DFT results

We ran r²SCAN with HSE06 band edges on Ge_Al in cubic InAl3As4 (P-43m, cubic) (ordered alloy, at the chemical-potential limit that minimizes the defect formation energy, μ_Ge = 0 eV and μ_Al = -1.13 eV referenced to the elements) (remark: not checked against measurements) and found that its defect formation energy at the valence band maximum (q = +1) is -0.59 eV and its defect formation energy at the valence band maximum (q = -1) is 3.02 eV.

We ran LAK with a full core hole on r²SCAN geometries on an O atom (of a hydroxyl; neighbours Ga at 1.96 Å (which has 5 O), In at 2.23 Å (6 O); H at 0.971 Å; 0.97 Å from the defect) at interstitial H (charge +1; as a hydroxyl; nearest metals Ga at 2.5 Å, Ga at 2.7 Å, Ga at 2.7 Å, In at 2.7 Å and Ga at 3.3 Å) in a-InGaO (In:Ga = 1:2) (remark: such values missed their lab check; a learned potential made the glass) and found that its ΔE_onset (O K-edge XAS, relative to the same atom without the defect) is 1.36 eV and its O K-edge XANES centroid shift (same atom, with defect minus without) is 0.55 eV.